First-principles data

Compound, Space group, System, Theory, Remark, Average rate of phonon scattering by defects at 2 THz from bond-stiffness changes alone [ns⁻¹], Average rate of phonon scattering by defects at 3 THz from bond-stiffness changes alone [ns⁻¹], Average rate of phonon scattering by defects at 4 THz from bond-stiffness changes alone [ns⁻¹], Average rate of phonon scattering by defects at 6 THz from bond-stiffness changes alone [ns⁻¹], Average rate of phonon scattering by defects at 8 THz from bond-stiffness changes alone [ns⁻¹], Average rate of phonon scattering by defects at 12 THz from bond-stiffness changes alone [ns⁻¹]
4H-SiC, P63mc, "Sc on Si's site, 4H polytype, quasi-cubic (k) Si site, charge -1, no free-carrier scattering, 1e20 defects/cm³", HSE06 (partly with r²SCAN force constants) + T-matrix and Boltzmann transport, "the same calculation in r2SCAN missed its lab check on dopants that give free carriers; the defect's scattering is probably a little low; from a small supercell, whose images affect the defect strongly", 0.26, 1.4, 6.0, 130, 130, 44